Computed values

* Sr6Te3Se2S [C2/m], at 600 K: r2SCAN+rVV10 κL,a 2.8 W/(m K), κL along b 2.6 W/(m K), κL along c 2.5 W/(m K)
* monoclinic lead diselenite [P21/c], at a temperature of 300 K: r2SCAN meta-GGA κL,a 0.72 W/(m K), κL along b 0.76 W/(m K), κL along c 0.68 W/(m K)
* MgCr2S4 [Fd-3m], at 300 K: r2SCAN meta-GGA lattice thermal conductivity (kL) 21 W/(m K), monoisotopic lattice thermal conductivity 21 W/(m K), lattice thermal conductivity κL for 100 nm grains 9.1 W/(m K), lattice thermal diffusivity 11 mm²/s, volumetric heat capacity at constant volume 1.92 MJ/(m³ K), heat-capacity-weighted anharmonic phonon linewidth as a percentage of frequency 0.43
* tetragonal Mg2ZnMnO4 [I-42m], at a temperature of 300 K: r2SCAN+U lattice thermal conductivity (kL) 38 W/(m K), monoisotopic lattice thermal conductivity 40 W/(m K), lattice thermal conductivity κL for 100 nm grains 20 W/(m K), lattice thermal diffusivity 14 mm²/s, volumetric heat capacity at constant volume 2.61 MJ/(m³ K), heat-capacity-weighted anharmonic phonon linewidth as a percentage of frequency 0.78
* Li4As2O7 [P-1], at 600 K: r2SCAN meta-GGA lattice thermal conductivity (kL) 3.1 W/(m K), monoisotopic lattice thermal conductivity 3.1 W/(m K), lattice thermal conductivity κL for 100 nm grains 2.5 W/(m K), lattice thermal diffusivity 0.97 mm²/s, volumetric heat capacity at constant volume 3.20 MJ/(m³ K), heat-capacity-weighted anharmonic phonon linewidth as a percentage of frequency 4.6
* monoclinic InGaCrF6 [C2], at a temperature of 300 K: r2SCAN+U lattice thermal conductivity (kL) 0.74 W/(m K), monoisotopic lattice thermal conductivity 0.74 W/(m K), lattice thermal conductivity κL for 100 nm grains 0.71 W/(m K), lattice thermal diffusivity 0.34 mm²/s, volumetric heat capacity at constant volume 2.16 MJ/(m³ K), heat-capacity-weighted anharmonic phonon linewidth as a percentage of frequency 8.0
* rhombohedral strontium nitride bromide [R-3m], at a temperature of 600 K: r2SCAN meta-GGA lattice thermal conductivity (kL) 1.7 W/(m K), monoisotopic lattice thermal conductivity 1.7 W/(m K), lattice thermal conductivity κL for 100 nm grains 1.5 W/(m K), lattice thermal diffusivity 1.0 mm²/s, volumetric heat capacity at constant volume 1.66 MJ/(m³ K), heat-capacity-weighted anharmonic phonon linewidth as a percentage of frequency 7.4
* tetragonal GdBi2O4Br [P4/mmm], at a temperature of 300 K: r2SCAN meta-GGA lattice thermal conductivity (kL) 6.6 W/(m K), monoisotopic lattice thermal conductivity 6.6 W/(m K), lattice thermal conductivity κL for 100 nm grains 4.7 W/(m K), lattice thermal diffusivity 3.3 mm²/s, volumetric heat capacity at constant volume 2.02 MJ/(m³ K), heat-capacity-weighted anharmonic phonon linewidth as a percentage of frequency 2.8